Computed values

compound  space group  case  theory  remark  result
amorphous InGaZnO₄ with 6.9 OH/nm²  -  band of the antisymmetric N-C stretch of CH2 bonded to C and N (mixed with the rock of CH3 bonded to C; one mode per cell) at the reacting site before the step O-SiH2(NEt2)* + H2O → O-SiH2(OH)* + HNEt2 (earlier: SiH2(NEt2)2 binds at O-H and loses NEt2 as HNEt2), computational cell 1.2 nm² in area  r2SCAN+rVV10  such values missed their lab check in r2SCAN+rVV10; one small patch, and a learned potential made the glass  harm. freq. 1180 cm⁻¹
Zn₂SnO₄ (P₄₁₂₂) with Ce at 6.25% of the Sn positions and a dopant density of 7.7×10^20 cm^-3  -  periodic array of neutral dopants, at the undoped r2SCAN lattice, site symmetry 2  r²SCAN  not checked against measurements  ⟨d_NN⟩ around Ce 2.238 Å; shortest distance from Ce to an atom in its first coordination shell 2.154 Å; largest distance from Ce to a nearest neighbor 2.315 Å; displacement of the Ce atom from its ideal lattice site 0.14 Å; mean bond distance between the atom to be replaced and its first neighbours in the perfect host crystal 2.076 Å
intermediate in the aqueous cleavage of the Si-N bond of Si(OH)3-NHSiH3 (a cluster model of silicon nitride) by acid hydrolysis with H3O⁺  -  2 further explicit waters, etchant at 1 mol/L, associative path; at this point: adduct  B3LYP-D4/C-PCM  -  Si–N distance to the leaving group 1.941 Å
gas-phase dissociative electron attachment e⁻ + Cu(nacnac)(OH2) → Cu(OH2) + nacnac⁻  -  nacnac: N,N'-dimethyl-2,4-pentanediiminato  PBE0-D3(BJ)//ωB97X-D3(BJ)  not checked against measurements  minimum energy thermochemically required for the reaction at 0 K 1.87 eV
F-for-O substitution in amorphous In-Zn oxide with 1 In to every 1 Zn  -  oxygen site, original nearest neighbors: Zn 1.96 Å, In 2.02 Å, In 2.14 Å  HISS  a learned potential made the glass; not checked against measurements; one site in one model  Fermi level, counted upwards from the conduction band minimum, at which the ion takes two electrons and parts into a neutral O vacancy and a distant ion (charge +1) 0.59 eV
gaseous TeMe  -  name: methyltellurium  G0W0@ωB97X-D3(BJ)//ωB97X-D3(BJ)  not checked against measurements  binding energy of occupied level 7, counted from the highest, with levels of like energy grouped 17.9 eV; binding energy of occupied level 8, counted from the highest, with levels of like energy grouped 18.8 eV; binding energy of occupied level 9, counted from the highest, with levels of like energy grouped 23.2 eV
Ta (tantalum)  Im3̄m, no. 229  isolated [111] wire in vacuum, 1.97 nm in diameter,, 48 atoms per unit cell  r²SCAN  its moments are unsure; another spin state competes  max. site magnetic moment 0.00 Bohr magnetons
HfZrO₄ (HZO)  Pc, no. 7  complex formed by a W-for-Hf substitution and interstitial H, polar orthorhombic phase, Hf and Zr in alternate (001) planes, charge -2, spin 1/2, about C1 symmetry, nucleus: W with 1 H at 1.71 Å, 6 O at 2.06 to 2.29 Å and 1 Zr at 2.91 Å, part of the defect and with the most spin  DD-PBE0 on HSE06 geometries  -  integrated spin magnetization in the atom's Voronoi volume 0.776 electrons
bixbyite In2O3  Ia-3  Ag on In's site, charge +1, spin 1/2, on the In site with 6 O at a mean 2.18 Å, about Ci symmetry, nucleus: Ag with 6 O at 2.04 to 2.24 Å, part of the defect and with the most spin  r2SCAN on HSE06 geometries  transition-metal guests' couplings missed their lab check; the orbital term is left out, and may be large  ¹⁰⁷Ag dipolar hyperfine coupling T (A_∥ = a_iso + 2T) -18.9 MHz
isolated Zr adatom on H-covered Ru(0001) (1 ML H, fcc sites)  -  -  r2SCAN+rVV10  this method missed its lab check on metal adatoms; one such structure, met by chance  adsorption energy relative to the gas-phase atom after incorporation into or restructuring of the surface -6.030 eV
amorphous phase of La₂Si₂O₇  -  one H2O molecule, at one cell's bottleneck, in a ring of 2 La, 4 Si and 6 O atoms, centred 1.7 Å from the nearest atom of the undisturbed glass, closest contact H to O 1.52 Å, at the transition state  r2SCAN+rVV10  a learned potential made the glass; for the intact gas, which may also react with the glass; a lower path may be missing  harmonic vibrational frequency of the guest's 7th highest mode with the glass atoms frozen 400 cm⁻¹; harmonic vibrational frequency of the guest's 8th highest mode with the glass atoms frozen 360 cm⁻¹
GaAs (gallium arsenide)  -  complex formed by a B-for-Ga substitution and interstitial H, charge 0, spin 1/2, about C3v symmetry, nucleus: Ga with 4 As at 2.44 to 2.46 Å, 5.95 Å from the atom with the most spin, mean of 3 alike  r2SCAN on HSE06 geometries  -  integrated spin magnetization in the atom's Voronoi volume 0.014 electrons